| compound | system | method | remark | result |
|---|---|---|---|---|
| Y–Ru pair (neutral atoms, isolated) | lowest electronic state found, relative to the separate atoms | scalar-relativistic Hartree-Fock | not checked against measurements | interatomic potential at 0.3 Å 10326.0 eV; interatomic potential at 0.35 Å 6999.6 eV; interatomic potential at 0.4 Å 4989.0 eV; interatomic potential at 0.45 Å 3501.5 eV; interatomic potential at 0.5 Å 2514.0 eV; interatomic potential at 0.6 Å 1409.8 eV |
| Na–Ba pair (neutral atoms, isolated) | lowest electronic state found, relative to the separate atoms | scalar-relativistic r2SCAN | not checked against measurements | interatomic potential at 1.8 Å 8.170 eV; interatomic potential at 2 Å 4.455 eV; interatomic potential at 2.2 Å 2.517 eV; interatomic potential at 2.4 Å 1.444 eV; interatomic potential at 2.6 Å 0.803 eV; interatomic potential at 2.8 Å 0.400 eV |
| an isolated pair of neutral Ne and Al atoms | lowest electronic state found, relative to the separate atoms | scalar-relativistic PBE0 | not checked against measurements | interatomic potential at 1.5 Å 3.435 eV; interatomic potential at 1.6 Å 2.438 eV; interatomic potential at 1.8 Å 1.314 eV; interatomic potential at 2 Å 0.737 eV; interatomic potential at 2.2 Å 0.411 eV; interatomic potential at 2.4 Å 0.221 eV |
| V–Sb pair (neutral atoms, isolated) | lowest electronic state found, relative to the separate atoms | scalar-relativistic CCSD(T) | not checked against measurements | interatomic potential at 0.3 Å 7622.2 eV; interatomic potential at 0.35 Å 5139.3 eV; interatomic potential at 0.4 Å 3603.2 eV; interatomic potential at 0.45 Å 2615.0 eV; interatomic potential at 0.5 Å 1938.8 eV; interatomic potential at 0.6 Å 1063.5 eV |
| He–Al pair (neutral atoms, isolated) | lowest electronic state found, relative to the separate atoms | scalar-relativistic ωB97M-V | not checked against measurements | interatomic potential at 0.05 Å 5441.4 eV; interatomic potential at 0.07 Å 3503.3 eV; interatomic potential at 0.1 Å 2115.0 eV; interatomic potential at 0.125 Å 1497.7 eV; interatomic potential at 0.15 Å 1106.1 eV; interatomic potential at 0.2 Å 659.2 eV |
| an isolated pair of neutral Ga and W atoms | lowest electronic state found, relative to the separate atoms | scalar-relativistic PBE0 | not checked against measurements; lacks spin-orbit coupling, which matters here | interatomic potential at 1 Å 170.4 eV; interatomic potential at 1.1 Å 107.8 eV; interatomic potential at 1.2 Å 68.74 eV; interatomic potential at 1.3 Å 44.14 eV; interatomic potential at 1.4 Å 28.45 eV; interatomic potential at 1.5 Å 18.28 eV |
| Co–Tc pair (neutral atoms, isolated) | lowest electronic state found, relative to the separate atoms | scalar-relativistic CCSD(T) | not checked against measurements | interatomic potential at 1.6 Å 3.081 eV |
| Mg–Zn pair (neutral atoms, isolated) | lowest electronic state found, relative to the separate atoms | scalar-relativistic Hartree-Fock | not checked against measurements | interatomic potential at 1.8 Å 4.779 eV; interatomic potential at 2 Å 3.050 eV; interatomic potential at 2.2 Å 1.833 eV; interatomic potential at 2.4 Å 1.113 eV; interatomic potential at 2.6 Å 0.703 eV; interatomic potential at 2.8 Å 0.467 eV |